Simulation summary

Q: What does DFT (PBE) give for tungsten mononitride (WN) (I4/mmm) (remark: doubtful: it includes the strain energy of another functional's geometry)?
A: The formation energy from the elements is -0.07 eV/atom.
Experiment gives WN (phase not stated) a formation enthalpy of -24 kJ/mol.

Task: estimate the DFT (PBE) result for Ga3P2As (P3m1).
Answer: formation energy from the elements -0.39 eV/atom

Q: What does DFT (PBEsol) give for CoPtSi2 (P4/mmm)?
A: The formation energy from the elements is -0.37 eV/atom.

Task: estimate the DFT (PBEsol) result for Hf2NbTiO8 (P-4m2).
Answer: formation energy from the elements -3.19 eV/atom

Q: What does r2SCAN+SOC give for Cu3Au-type Cu3Pd?
A: The formation energy from the elements is -0.10 eV/atom.

Task: estimate the DFT (PBE) result for PbBeS2 (I4/mcm).
Answer: formation energy from the elements -0.56 eV/atom

Q: What does DFT (PBEsol) give for WHfO4 (Cmmm)?
A: The formation energy from the elements is -2.60 eV/atom.

Q: What does DFT (PBE) give for SnHfS3Se (P3m1) (remark: doubtful: it includes the strain energy of another functional's geometry)?
A: The formation energy from the elements is -0.95 eV/atom.

Q: What does DFT (PBEsol) give for TiNbN2 (P-6m2)?
A: The formation energy from the elements is -1.61 eV/atom.

Q: What does BLYP give for Zr4Al2CN (P-31m) (remark: doubtful: it includes the strain energy of another functional's geometry)?
A: The formation energy from the elements is -0.97 eV/atom.

Q: What does BLYP give for cubic perovskite lead metastannate?
A: The formation energy from the elements is -1.25 eV/atom.

Task: estimate the r2SCAN meta-GGA result for NiCoFe4 (Amm2) (remark: doubtful: it includes the strain energy of another functional's geometry).
Answer: formation energy from the elements -0.10 eV/atom

Q: What does DFT (PBEsol) give for Mg3SSe2 (P3m1)?
A: The formation energy from the elements is -1.27 eV/atom.

Q: What does r2SCAN meta-GGA give for RuTiLa2O6 (P4/mmm) (remark: doubtful: it includes the strain energy of another functional's geometry)?
A: The formation energy from the elements is -2.97 eV/atom.

Task: estimate the WC result for NbSiGeC (R3m).
Answer: formation energy from the elements 0.31 eV/atom

Task: estimate the DFT (PBE) result for MoV2P12 (C2/c).
Answer: formation energy from the elements -0.29 eV/atom

Task: estimate the rev-vdW-DF2 result for CoBiO2S (Pmm2) (remark: not the ground state).
Answer: formation energy from the elements -0.66 eV/atom

Task: estimate the DFT (PBE) result for rutile hafnium dioxide.
Answer: formation energy from the elements -3.55 eV/atom
When HfO2 (phase not stated) is measured, the formation enthalpy is -271.5 kcal/mol (298 K).

Task: estimate the DFT (PBE) result for Zr3Se (P6322).
Answer: formation energy from the elements -0.42 eV/atom

Q: What does DFT-LDA give for W7TaN8 (Fmm2)?
A: The formation energy from the elements is -0.86 eV/atom.

Task: estimate the r2SCAN meta-GGA result for ZrSi2C3 (P3m1).
Answer: formation energy from the elements -0.15 eV/atom

Task: estimate the DFT (PBEsol) result for Ba3BPO7 (P63mc) (remark: doubtful: it includes the strain energy of another functional's geometry).
Answer: formation energy from the elements -2.93 eV/atom

Task: estimate the DFT (PBE) result for Ba2Ge2Se3Te3 (Cm).
Answer: formation energy from the elements -0.76 eV/atom

Q: What does DFT (PBE) give for Fe4Ho4Si7 (I4/mmm)?
A: The formation energy from the elements is -0.61 eV/atom.